Computed values

At the harmonic transition-state theory on rev-vdW-DF2 level, the reaction SiH3SiH* → SiH3* + SiH* on Ni-terminated δ-Ni2Si(100) (axes b < a < c) (remark: this method missed its lab check on barriers) shows a log10 of the forward rate constant in s⁻¹ (200 °C) of 9.4, a log10 of the forward rate constant in s⁻¹ (300 °C) of 9.9, a log10 of the forward rate constant in s⁻¹ (400 °C) of 10.3 and a log10 of the backward rate constant in s⁻¹ (300 °C, per site at unit coverages) of 6.6.